Calculations on the 12 O atoms (those within 4 Å of the defect) at interstitial H (charge -1; as H on metal; nearest metals Ga at 1.7 Å, Ga at 1.8 Å, Ga at 2.6 Å, Ga at 3.2 Å and Ga at 3.4 Å) in amorphous Ga2O3 with r2SCAN (remark: not checked against measurements; a learned potential made the glass; usually not the lowest form at this charge; without the cell's charged background, about 0.2 eV higher per unit of positive charge) yield a mean O 1s binding energy shift in the initial-state approximation, relative to the same atoms without the defect of -0.21 eV. Calculations on the reaction O-[C3H9Si]* + Ru(EtCp)2 → O-Ru(EtCp)* + [C3H9Si]EtCp (Ru(EtCp)2 = bis(ethylcyclopentadienyl)ruthenium) at a full inhibitor layer of (dimethylamino)trimethylsilane (bound by SiMe3(NMe2) + H* → SiC3H9* + C2H7N; 2.5 per nm²), less one molecule per cell, on amorphous HfO2 surface bearing 6.7 OH groups per nm² (1.19 nm² periodic slab, gas held at 10 Pa) with transition-state theory on ωB97M-V//r2SCAN+rVV10 (remark: not checked against measurements; a higher saddle may lie on the way; an unconfirmed saddle; one patch of a glass that a learned potential made; with estimated vibrations) yield a log10 of the forward rate constant from the adsorbed state (s⁻¹) at 250 °C of -33.8. Calculations on an O atom (bonded to 2 In, 1 Ga and 1 Zn; 3.21 Å from the defect) at an O vacancy (charge 0; the missing O was bonded to 1 Ga and 3 Zn; nearest metals Zn at 1.7 Å, Zn at 1.8 Å, Ga at 1.8 Å, Zn at 2.6 Å and In at 3.4 Å) in InGaZnO4 in the amorphous phase with r2SCAN (remark: not checked against measurements; a learned potential made the glass; with the core hole its sign may differ) yield an initial-state oxygen 1s core-electron binding energy minus its mean value in the film without defects of -0.32 eV and an O 1s binding energy shift in the initial-state approximation, relative to the same atom without the defect of 0.01 eV. Calculations on SiBr3Cl adsorbed on Si-terminated C49-TiSi2(021) (axes a < c < b) with rev-vdW-DF2 yield a r(Cl–Si) within the adsorbate of 2.04 Å and a r(Si–Br) within the adsorbate of 2.21 Å.